Simulation summary

Crystal  Symmetry  Theory  Remark  Computed Eg [eV]  experiment
SnHgRb₂S₄  No. 5  hybrid DFT (HSE06)  -  2.9  -
SrCd2As2  P-3m1  DD-RSH-CAM with spin-orbit coupling  -  0.9  -
wurtzite gallium mononitride  No. 186  HSE06+D3  -  3.4  band gap = 3.4 eV (bulk)
Sm2HgO4  C2/m  an optimally tuned hybrid  4f levels left out  4.2  -